Simulation summary

clean W(110) surface, p-toluidine adsorbed, 1.13 nm² surface unit cell / r²SCAN+rVV10 / shortest C–W distance between the molecule and the surface (C in the molecule, W in the surface): 2.18 Å / shortest N–W distance between the molecule and the surface (N in the molecule, W in the surface): 2.28 Å / (d_ads − d_gas)/d_gas for the molecule's most stretched C-C bond: 6 % / net Bader charge of the adsorbed molecule: -1.20 e